Calculated properties

1. hexagonal LaRu in P63/mmc, no. 194: MACE-MPA-0 (machine-learned potential) softest optical mode frequency at q = 0 (negative if unstable) -34.24 cm⁻¹
2. tetragonal LuSi2NbO8 in I-4, no. 82: DFT (PBEsol) softest optical mode frequency at q = 0 (negative if unstable) 153.0 cm⁻¹, one-third of the trace of the high-frequency dielectric tensor 4.981, κ_l,avg (300 K) 9.732 W m⁻¹ K⁻¹, lattice contribution to the thermal conductivity normal to the c axis at 300 K 11.25 W m⁻¹ K⁻¹, lattice thermal conductivity in the c direction at 300 K 6.697 W m⁻¹ K⁻¹, isotropic average of the lattice thermal conductivity tensor at 300 K in the absence of isotopic disorder 9.744 W m⁻¹ K⁻¹
3. ZnZrF6 in R-3: DFT (r2SCAN) (remark: doubtful: the cell may not be fully relaxed) softest optical mode frequency at q = 0 (negative if unstable) -25.90 cm⁻¹
4. rhombohedral K3Ag3Bi2 in R-3m, no. 166: DFT (PBEsol) softest optical mode frequency at q = 0 (negative if unstable) 48.73 cm⁻¹
5. orthorhombic Ga2AlPN2 in Imm2, no. 44: PET-OMAD-S (machine-learned potential) softest optical mode frequency at q = 0 (negative if unstable) 131.2 cm⁻¹
6. tetragonal CsNaCdS2 in I-4m2, no. 119: hybrid DFT (HSE06) softest optical mode frequency at q = 0 (negative if unstable) 34.20 cm⁻¹
7. tetragonal ordered AlSb0.5As0.5 in P4/mmm, no. 123, uniaxial strain ε = +1.2% along [110]: DFT (r2SCAN) softest optical mode frequency at q = 0 (negative if unstable) -99.90 cm⁻¹
8. trigonal SrAg2SeTe in P3m1, no. 156: DFT (PBEsol) softest optical mode frequency at q = 0 (negative if unstable) 39.56 cm⁻¹
9. HfO2 in P-3m1: rev-vdW-DF2 softest optical mode frequency at q = 0 (negative if unstable) 285.6 cm⁻¹
10. Ca4Zn in I4/m, on the lattice of Sr4Zn: hybrid DFT (HSE06) softest optical mode frequency at q = 0 (negative if unstable) 57.92 cm⁻¹
11. monoclinic HfTaVSi6 in P2, no. 3: PET-OMAD-S (machine-learned potential) softest optical mode frequency at q = 0 (negative if unstable) 110.7 cm⁻¹
12. orthorhombic Ba5OSe4 in Immm, no. 71: DFT (r2SCAN) softest optical mode frequency at q = 0 (negative if unstable) -120.7 cm⁻¹, one-third of the trace of the high-frequency dielectric tensor 4.730, n_∞ (orientational average) 2.175
13. omega-phase Zr: SevenNet-0 (machine-learned potential) softest optical mode frequency at q = 0 (negative if unstable) -46.58 cm⁻¹
14. Ba2AuSb in P4/mmm: PET-OMat-S (machine-learned potential) softest optical mode frequency at q = 0 (negative if unstable) 12.62 cm⁻¹
15. tetragonal W3TiSi8 in P4/mmm, no. 123: PET-OMAD-S (machine-learned potential) softest optical mode frequency at q = 0 (negative if unstable) 81.95 cm⁻¹
16. tetragonal RbCo2P2 in I4/mmm, no. 139: DFT (r2SCAN) softest optical mode frequency at q = 0 (negative if unstable) 86.50 cm⁻¹
17. trigonal Li3LaAs2 in P-3m1, no. 164: DFT (PBEsol) softest optical mode frequency at q = 0 (negative if unstable) 110.4 cm⁻¹
18. rhombohedral ScZrP2 in R-3m, no. 166: PET-OMAD-S (machine-learned potential) softest optical mode frequency at q = 0 (negative if unstable) 181.0 cm⁻¹
19. orthorhombic CoGe2 in Cmce, no. 64, +3% (100) biaxial strain: hybrid DFT (HSE06) softest optical mode frequency at q = 0 (negative if unstable) 109.1 cm⁻¹
20. rock-salt CaO in Fm-3m, no. 225, +3.6% [110]/[001] shear strain: DFT (PBEsol) softest optical mode frequency at q = 0 (negative if unstable) 270.2 cm⁻¹, one-third of the trace of the high-frequency dielectric tensor 3.860, n_∞ (orientational average) 1.965; vs expt.: unstrained CaO (cubic, Fm-3m): refractive index = 1.837 (293 K); unstrained CaO (rock-salt, Fm-3m): electronic permittivity = 3.3
21. tetragonal MgYSn2 in P4/mmm, no. 123, +0.75% [001]/[110] shear strain: HISS softest optical mode frequency at q = 0 (negative if unstable) 86.03 cm⁻¹
22. tetragonal Cs2KMoBrF5 in I4mm, no. 107, +3% (001) biaxial strain: DFT (PBEsol) softest optical mode frequency at q = 0 (negative if unstable) 45.88 cm⁻¹
23. CuAl2-type Ta2Ni, -1.5% (001) biaxial strain: EAM (force field) softest optical mode frequency at q = 0 (negative if unstable) 69.87 cm⁻¹
24. rhombohedral ZnCrF6 in R-3, no. 148: DFT (PBEsol) softest optical mode frequency at q = 0 (negative if unstable) 109.5 cm⁻¹